| compound | space group | system | theory | remark | result |
|---|---|---|---|---|---|
| D019 Ti3Ga | P6_3/mmc | +1.5% biaxial strain in the (0001) plane | PET-OMat-S (machine-learned potential) | - | strain energy 3.461 meV per atom; average in-plane normal stress (+ tensile, − compressive) 2.683 GPa |
| Si2GeSn | P-4m2 | +1% biaxial strain in the (001) plane | GFN1-xTB (tight binding) | without LO-TO splitting | highest-frequency Γ mode without LO–TO splitting 342 cm⁻¹ |
| VSnSe4 | P-3m1 | - | PBE+D3(BJ) | - | net magnetic moment μ 0.19 μB/atom |
| huntite-type LaFe3B4O12 | - | -0.75% biaxial strain in the (0001) plane | rSCAN | not the ground state | largest on-site spin moment 4.187 μ_B |
| wurtzite AlN | P6_3mc | - | DFT-PBEsol | - | hole effective mass m_h* harmonically averaged over directions 0.657 m_e |
| Fe2BSb | P2_1 | - | DFT-PBE | - | volume per atom 13.9 Å³/atom |
| La4MnOS6 | P63mc | - | PBE+U | not the ground state | largest on-site spin moment 4.493 μ_B |
| MoSeTe | Pm | - | r2SCAN+rVV10 | - | near-Fermi-level density of states (DOS, window half-width ≈ 0.4 eV) 0.323 states/eV per atom |